First-principles data

Formula; Symmetry; System; Method; Remark; Theoretical band gap [eV]
β-sodium disulfide; -; (0001) plane strained biaxially by +1%; HSE06@PBE; -; 2.40
Mo2MnB2; P4/mbm; -; PBEsol; not the ground state; 0.00
InBiTe; P3m1; -; revPBE; -; 0.00
HfTi₃Si₃Ge; Pm; (010) plane strained biaxially by +1.6%; PBEsol; -; 0.00
pyrochlore silver tantalate; Fd3̄m; (110) plane strained biaxially by -1.2%; r2SCAN; -; 1.37
AgInSeS; I212121; -; PBE0; -; 1.80
HgZnSeTe; R3m; -; PBE0; -; 0.77
BaSrO₂; Imma; P1̄ atomic arrangement; PBEsol; -; 2.01